Calculations on ScRhH6 (R-3m) with PBEsol+SOC yield an average DOS within approximately ±0.2 eV of the Fermi level of 0.047 states/eV per atom.